Calculated properties

CeZr3C2N2 (space group P63mc, hexagonal); DFT (r2SCAN); ρ 7.17 g/cm^3; energy above the convex hull of competing phases 59 meV/atom; E_coh 7.12 eV per atom; density of states at the Fermi level 0.33 per eV per atom